| crystal | system | method | remark | ²⁹Si Fermi contact term [MHz] | anisotropic HF interaction constant b for ²⁹Si (defined by A∥ = a + 2b) [MHz] |
|---|---|---|---|---|---|
| 4H-carborundum | Mg substituting for Si complexed with Sc substituting for Si, 4H polytype, charge +1, spin 2, on the hexagonal site of Si and the quasi-cubic site of Si, about Cs symmetry, nucleus: Si with 4 C at 1.86 to 1.89 Å, 5.98 Å from the atom with the most spin, mean of 2 alike | DD-PBE0 on HSE06 geometries | the ground state is unsure; the isotropic part lacks core polarization | 7.05 | -0.49 |